rhombohedral LiZn$_5$O$_3$F$_5$ (R3m) by PBEsol -> average electron effective mass 0.33 m₀